## Al2CuSe3I (Cm, monoclinic)
DFT (LDA) results
hole effective mass (harmonic mean over directions): 0.949 m_0

## BePb3S4 (I-42m)
HLE17 results
hole effective mass (harmonic mean over directions): 0.610 m_0

## InNa3I2Cl4 (P-1, triclinic)
DFT-PBEsol results
remark: doubtful
hole effective mass (harmonic mean over directions): 4.020 m_0

## SrCaNI (P63mc)
v2-sregTM results
remark: doubtful
hole effective mass (harmonic mean over directions): 4.908 m_0

## AlNO4 (P2_1, monoclinic)
MGGAC results
hole effective mass (harmonic mean over directions): 3.696 m_0

## SrBaKRbI6 (R3, rhombohedral)
DFT-r2SCAN results
hole effective mass (harmonic mean over directions): 1.118 m_0
Γ-point frequency of the computational cell's topmost phonon branch: 116.9 cm⁻¹
mixing enthalpy with respect to R3 K2BaSrI6 and R3 Rb2BaSrI6: 1.586 meV/atom

## B2NP (P-4m2, tetragonal)
DFT-r2SCAN results
hole effective mass (harmonic mean over directions): 0.308 m_0

## Pb2SSe (I-42d, tetragonal)
DFT-r2SCAN results
remark: doubtful
hole effective mass (harmonic mean over directions): 0.594 m_0

## AlGaSc2N4 (C2/m, monoclinic)
AM05 results
hole effective mass (harmonic mean over directions): 0.561 m_0

## Mg6SiO8 (Fm-3m)
DFT-r2SCAN results
hole effective mass (harmonic mean over directions): 2.491 m_0

## Cd2PbS2Te (P3m1)
DFT-r2SCAN results
hole effective mass (harmonic mean over directions): 0.349 m_0

## SrBaSi4 (F-43m, cubic)
WC results
hole effective mass (harmonic mean over directions): 0.281 m_0